DFT results

Compound & Symmetry & Method & Result \\
\hline
ErMoB3 & P2_1/m & r²SCAN & average partial charge on erbium by Bader partitioning 1.45 e; average partial charge on molybdenum by Bader partitioning 0.69 e; average partial charge on boron by Bader partitioning -0.72 e \\
ReCs$_{2}$Br$_{5}$Cl & I4mm, #107 & HSE06 & calculated direct band gap 2.91 eV \\
Cu$_{2}$RbP$_{2}$S$_{6}$ & P$\bar{1}$, #2 & HSE06 & calculated band gap 0.5 eV \\
SnGaIn$_{4}$ & P4/mmm, #123 & r²SCAN & 5s-projected local density of states at the Fermi level per eV per indium atom 0.11; 5p-projected local density of states at the Fermi level per eV per indium atom 0.29; 4s-projected local density of states at the Fermi level per eV per gallium atom 0.11; 4p-projected local density of states at the Fermi level per eV per gallium atom 0.33; 5s-projected local density of states at the Fermi level per eV per tin atom 0.070; 5p-projected local density of states at the Fermi level per eV per tin atom 0.46 \\
VTi$_{2}$O$_{5}$ & C2/c, #15 & r²SCAN+U & net magnetic moment μ 0.0 μ_B/atom \\
Li2CePrO2Se2 & P4mm & r²SCAN shifted to the HSE06 gap & static refractive index n(0) 2.11; high-frequency dielectric constant 4.44; n(589 nm) 2.16; double refraction at long wavelengths 0.067; birefringence at 589 nm 0.075; Abbe's number 25 \\
LiTiCl4 & P2/m & r²SCAN+U+rVV10 shifted to the HSE06 gap & direct absorption onset at α = 1 μm⁻¹ 4.15 eV; calculated absorption edge offset above E$_{g}$ 1.22 eV; direct absorption onset at α = 10 μm⁻¹ 4.63 eV; α$_{direct}$ at λ = 589 nm 0.00 per μm; ideal solar cell efficiency for a 0.5 μm thick absorber with direct absorption only 0.9 % \\
V$_{2}$FeCaBa$_{2}$F$_{14}$ & C2/c, #15 & r²SCAN+U & V/N 14 Å³ per atom \\